Calculated properties

We ran r2SCAN on Sr3In3Ge2NbO14 in P321 and found that its formation energy is -2.46 eV/atom.

When orthorhombic Cs2RbZn12As9 (cesium rubidium zinc arsenide) in Cmmm is calculated with PET-MAD-S 1.6 (machine-learned potential), the formation energy is -0.41 eV/atom.

When monoclinic HfTi2N3 (hafnium titanium nitride) in C2/m is calculated with PBEsol, the formation energy is -1.95 eV/atom.

We ran r2SCAN on CsRbI2O6 in Pm and found that its formation energy is -1.12 eV/atom.

When trigonal PbSn2Se3 (lead tin selenide) in P-3m1 is calculated with LDA, the formation energy is -0.46 eV/atom.

When Fe2Pt2Ni7 in C2/m is calculated with PBEsol, the formation energy is -0.06 eV/atom.

We ran PBEsol on rhombohedral Au2AlGaO4 (gold aluminum gallium oxide) in R-3m and found that its formation energy is -1.57 eV/atom.

When TiAlO3 in R3m is calculated with RPA@r2SCAN, the formation energy is -2.77 eV/atom.

When tetragonal V-Zr-In-Al compound VZrInAl in P4mm is calculated with PET-OMAD-S (machine-learned potential), the formation energy is -0.16 eV/atom.

When orthorhombic CdHgSeTe in Pmm2 is calculated with LAK, the formation energy is -0.37 eV/atom.

When orthorhombic In2BiSe (indium bismuth selenide) in Imma is calculated with PET-OMat-S (machine-learned potential), the formation energy is -0.17 eV/atom.

We ran PBEsol on orthorhombic Hf-Cu-Ga compound HfCuGa in Pnma and found that its formation energy is -0.43 eV/atom.